Within r²SCAN, Nb7Ni6 mu phase (10-14) is found to have a work function of 4.0 eV.

Within r²SCAN, the (11-22) surface of YPt2B [P6222] is found to have a work function of 4.1 eV.

The (11-23) surface of Zr6O [P-31m] was studied in r²SCAN, where its work function equals 3.5 eV.

Within r2SCAN+rVV10, the (21-34) surface of Bi2AsTe [R-3m] is found to have a work function of 4.4 eV.

The (01-15) surface of AgHf4N3 [R-3m] was studied in r²SCAN, where its work function equals 3.2 eV.

Within r²SCAN, Hf5TiN6 (10-1) [C2/m] is found to have a work function of 2.2 eV.

Sc6Ga2O (20-21) [P-3m1] was studied in r2SCAN+rVV10, where its work function equals 3.5 eV.

Within r²SCAN, Ta4ReAs4 (110) [I4/m] is found to have a work function of 3.7 eV.

Ir2Si3 (10-10) [P63/mmc] was studied in r²SCAN, where its work function equals 4.9 eV.

Zr5Ge2Bi2 (100) [Cmce] was studied in r²SCAN, where its work function equals 4.4 eV.

The (131) facet of zirconium digermanide (ZrGe2) [Cmcm] was studied in r2SCAN+rVV10, where its work function equals 4.4 eV.

Within r²SCAN, the (111) surface of TbNiGe2 [Cmcm] (no spin) is found to have a work function of 4.2 eV.